Calculated properties

Q: What does DFT-PBEsol give for Sn3Mg2Se2Te3 (space group Immm) (-1.5% biaxial strain in the (001) plane) (remark: doubtful: the gap is so narrow that the bands may be crossed or inverted)?
A: The calculated band gap is 0.11 eV.

Task: estimate the DFT-PBEsol result for RbPbCl3 (space group R-3, #148) ((11-20)-plane biaxial strain: +0.8%).
Answer: E_strain 0.196 meV/atom and avg. in-plane stress (+ = tension) 0.115 GPa